Computed values

CSi₅ (R32, No. 155), -0.5% biaxial strain in the (0001) plane by Tersoff (force field) => cell volume per atom 16 Å³/atom
CaO₂ (I4/mmm, No. 139), at 4 GPa by SevenNet-0 (machine-learned potential) => cell volume per atom 12 Å³/atom
AuGa₂PSe₂ (I4̄m2, No. 119) by PBEsol => R(589 nm) 32.84 %, refractive index at 589 nm 3.473, extinction coefficient k at 589 nm 0.823, refractive index at 193 nm 1.876, extinction coefficient k at 193 nm 2.611
C2H6Br5SeTa (Cmc21), at 1 GPa by HSE06+D3(BJ) => calculated smallest valence-to-conduction band gap at the same k-point 2.824 eV